According to r2SCAN+rVV10, RbNaPdSb₂ (Cmcm) has a shortest Pd–Sb bond length of 2.72 Å, a shortest Na–Sb bond length of 3.15 Å and a shortest Rb–Sb bond length of 3.74 Å.

At the DFT-r2SCAN level, Y₂Ni₂Si₂C (C2/m) shows a shortest Ni–C bond length of 1.81 Å, a shortest Ni–Si bond length of 2.29 Å and a shortest Y–C bond length of 2.55 Å.

According to DFT-r2SCAN, Rh₂ZrSn (I4/mmm) has a shortest Rh–Sn bond length of 2.83 Å and a shortest Rh–Zr bond length of 2.83 Å.

According to DFT-r2SCAN, Zr₂CP (P6₃/mmc) has a shortest Zr–C bond length of 2.37 Å and a shortest Zr–P bond length of 2.67 Å.

According to DFT-r2SCAN, Na₄PaHf₃S₈ (R3̄m) has a shortest Hf–S bond length of 2.60 Å, a shortest Pa–S bond length of 2.72 Å and a shortest Na–S bond length of 2.75 Å.

According to DFT-r2SCAN, La₈PtIn₂ (C2/m) has a shortest La–Pt bond length of 2.88 Å, a minimum La–La interatomic distance of 3.15 Å and a shortest La–In bond length of 3.39 Å.

According to DFT-r2SCAN, TbYCu₂O₄ (P3̄m1) has a shortest Cu–O bond length of 1.81 Å, a shortest Tb–O bond length of 2.29 Å and a shortest Y–O bond length of 2.29 Å.

According to r2SCAN+rVV10, RbCeZnS₃ (Cmcm) has a shortest Zn–S bond length of 2.30 Å, a shortest Ce–S bond length of 2.84 Å and a shortest Rb–S bond length of 3.36 Å.

At the r2SCAN+rVV10 level, C₁₄H₁₄CuN₄O₆ (P1̄) shows a shortest C–H bond length of 1.08 Å, a shortest C–N bond length of 1.16 Å, a shortest C–O bond length of 1.24 Å, a minimum C–C interatomic distance of 1.40 Å and a shortest Cu–O bond length of 1.95 Å.

At the DFT-r2SCAN level, TiMnP (Pnma) shows a shortest Mn–P bond length of 2.32 Å and a shortest Ti–P bond length of 2.53 Å.

According to r2SCAN+rVV10, C₂₆H₂₄N₂NiO₂S₄ (P1̄) has a shortest H–C bond length of 1.08 Å, a shortest N–C bond length of 1.32 Å, a minimum C–C interatomic distance of 1.36 Å, a shortest C–O bond length of 1.36 Å, a shortest C–S bond length of 1.72 Å and a shortest Ni–S bond length of 2.18 Å.

At the DFT-r2SCAN level, AgZnGa₂ (Pmna) shows a shortest Zn–Ga bond length of 2.66 Å and a shortest Ag–Ga bond length of 2.68 Å.

According to DFT-r2SCAN, Sr₃Mg₃In₈ (Immm) has a minimum In–In interatomic distance of 2.93 Å, a shortest Mg–In bond length of 2.99 Å and a shortest Sr–In bond length of 3.49 Å.

At the DFT-r2SCAN level, CsK₃As₂O₅ (Cm) shows a shortest As–O bond length of 1.73 Å, a shortest K–O bond length of 2.63 Å and a shortest Cs–O bond length of 2.99 Å.

According to DFT-r2SCAN, Zr₂Ni₁₇ (R3̄m) has a minimum Ni–Ni interatomic distance of 2.32 Å and a shortest Zr–Ni bond length of 2.80 Å.

At the r2SCAN+rVV10 level, Rb6Au3BrCl2 (C2/m) shows a shortest Rb–Cl bond length of 3.28 Å, a shortest Rb–Br bond length of 3.37 Å and a shortest Rb–Au bond length of 3.38 Å.

At the DFT-r2SCAN level, Ti₂Rh₃Sn (P3̄m1) shows a shortest Ti–Rh bond length of 2.45 Å and a shortest Rh–Sn bond length of 2.71 Å.

According to r2SCAN+rVV10, C5H9N2O8Yb (C2221) has a shortest N–H bond length of 1.02 Å, a shortest H–C bond length of 1.09 Å, a shortest C–O bond length of 1.25 Å and a shortest Yb–O bond length of 2.25 Å.

According to DFT-r2SCAN, Y₂CoNi₃Si₄ (P4̄m2) has a shortest Ni–Si bond length of 2.30 Å, a shortest Co–Si bond length of 2.31 Å and a shortest Y–Si bond length of 3.01 Å.

At the r2SCAN+rVV10 level, Zr(NH₃)F₄ (P1̄) shows a shortest N–H bond length of 1.02 Å, a shortest H–F bond length of 1.91 Å and a shortest Zr–F bond length of 1.97 Å.

According to r2SCAN+U, Ba₃CoPu₂O₉ (P3̄m1) has a shortest Pu–O bond length of 2.08 Å, a shortest Co–O bond length of 2.11 Å and a shortest Ba–O bond length of 2.92 Å.

At the r2SCAN+rVV10 level, AgAuI2Cl2 (C2/c) shows a shortest Au–Cl bond length of 2.32 Å, a shortest Au–I bond length of 2.67 Å and a shortest Ag–Cl bond length of 2.72 Å.

According to r2SCAN+rVV10, YSc2Sb (Cmcm) has a shortest Sc–Sb bond length of 2.94 Å and a shortest Y–Sb bond length of 3.15 Å.

According to DFT-r2SCAN, AgZnF5 (P-1) has a shortest Ag–F bond length of 1.92 Å and a shortest Zn–F bond length of 1.96 Å.

At the r2SCAN+rVV10 level, Rb₂AgCrSe₄ (Fddd) shows a shortest Cr–Se bond length of 2.29 Å, a shortest Ag–Se bond length of 2.60 Å and a shortest Rb–Se bond length of 3.43 Å.

According to DFT-r2SCAN, WPdPt₁₄ (P4/mmm) has a shortest W–Pt bond length of 2.73 Å, a minimum Pt–Pt interatomic distance of 2.75 Å and a shortest Pd–Pt bond length of 2.76 Å.

At the DFT-r2SCAN level, CaMg2Au4 (I4/mmm) shows a minimum Mg–Mg interatomic distance of 2.80 Å, a minimum Au–Au interatomic distance of 2.81 Å and a shortest Ca–Au bond length of 2.97 Å.

According to r2SCAN+rVV10, K₂MnU₂Te₆ (C2/m) has a shortest Mn–Te bond length of 2.95 Å, a shortest U–Te bond length of 3.05 Å and a shortest K–Te bond length of 3.48 Å.

According to DFT-r2SCAN, Hf₅In₃B (P6₃/mcm) has a shortest Hf–B bond length of 2.40 Å, a minimum Hf–Hf interatomic distance of 2.86 Å and a shortest Hf–In bond length of 2.94 Å.

According to DFT-r2SCAN, ScNiRuZn (Pmmm) has a shortest Ni–Zn bond length of 2.63 Å and a shortest Sc–Ru bond length of 2.63 Å.

At the r2SCAN+rVV10 level, RbKAgSb (P2₁/m) shows a shortest Ag–Sb bond length of 2.69 Å, a shortest K–Sb bond length of 3.56 Å and a shortest Rb–K bond length of 3.65 Å.

According to r2SCAN+rVV10, KLaVS4 (P-1) has a shortest V–S bond length of 2.17 Å, a shortest La–S bond length of 2.92 Å and a shortest K–S bond length of 3.21 Å.